Computed values

SrGaN [No. 129], (1 0 0)-oriented surface, 7.5 Å film by mBEEF (remark: doubtful: it includes the strain energy of another functional's geometry) → γ_surf 0.86 J/m2
lead(IV) oxide [No. 12], (1 0 0)-oriented surface, 7.8 Å film by HISS (remark: doubtful: it includes the strain energy of another functional's geometry) → γ_surf 0.77 J/m2
NbPtSi [No. 62], (0 1 0)-oriented surface, 7.6 Å film by r²SCAN+SOC (remark: doubtful: it includes the strain energy of another functional's geometry) → γ_surf 2.44 J/m2
AgVF6 [No. 12], (1 0 0)-oriented surface, 3.9 Å film by r²SCAN (remark: doubtful: it includes the strain energy of another functional's geometry) → γ_surf 0.14 J/m2
Ir5CoAl4 [No. 123], (1 1 0)-oriented surface, 4.2 Å film by r²SCAN (remark: doubtful) → γ_surf 2.32 J/m2
ZrMnP [Pnma], (010) surface, 7.2 Å film by PET-OMat-S (machine-learned potential) → γ_surf 2.12 J/m2
TlMnCl3 [Pnma], (001) surface, 7.2 Å film by r²SCAN+rVV10 → γ_surf 0.26 J/m2
Bi3Se3O [No. 176], (0001)-oriented surface, 6.0 Å film by r²SCAN → γ_surf 0.23 J/m2